Formula	Symmetry	System	Functional	Remark	Result
ScAsS	No. 129	(100) face, t$_{film}$ = 10.9 Å	PBEsol	-	ionization potential 4.99 eV
YNiGa	Pnma	(010) surface, 6.4 Å film	HSE12	-	work function 3.92 eV
BaCaZnS3	Cmcm	neutral Ca-on-Ba antisite, 36-atom cell	r2SCAN	-	mean outward shift of the defect site's first shell of neighbours -0.091 Å; largest shift of a host atom 0.101 Å
In$_2$GaAlTe$_4$ (indium gallium aluminum telluride)	No. 121	(100) face, t$_{film}$ = 16.6 Å	r2SCAN	doubtful: the cells may differ in a second way, such as a distortion that only some of them made, so their differences needn't come from the stated change	surface energy 0.16 J/m²
body-centered cubic V	-	$\mathrm{Co_{V}}$ center, with 12.5% cobalt	revTPSS	-	density of states within about 0.4 eV of the Fermi level 1.299 states/eV per atom
TlI3	Pnma	(010) surface, 9.3 Å film	HSE06	-	mean distance to the nearest neighbour 3.038 Å; distance between the film's outermost nuclei 7.104 Å; shortest distance between two atoms 2.831 Å
V$_2$MoPd intermetallic	-	slab model of the (110) surface, ~11 Å thick, outermost Pd replaced by Ni	HSE06	-	work function 4.38 eV
TaPtSi (tantalum platinum silicide)	No. 62	-	LDA	-	volume 14.7 Å³ per atom